Simulation summary

At the ωB97M-V//PBE0-D3(BJ) level, the gas-phase reaction Hf(nPr)4 → HfH(nPr)3 + propene (remark: not checked against measurements; the saddle lies below the separated products) shows a single-step enthalpy barrier at 298 K of 107.7 kJ mol⁻¹, a one-step Gibbs energy of the transition state relative to the reactants at 298 K and 1 bar of 115 kJ mol⁻¹, a one-step Gibbs energy of the transition state relative to the reactants at 500 K and 1 bar of 118 kJ mol⁻¹ and a one-step Gibbs energy of the transition state relative to the reactants at 700 K and 1 bar of 120 kJ mol⁻¹.
According to ωB97M(2)//PBE0-D3(BJ), the gas-phase reaction PH2(NHtBu) → PH2(NH2) + Me2C=CH2 (remark: not checked against measurements) has a single-step enthalpy barrier at 298 K of 298.8 kJ mol⁻¹.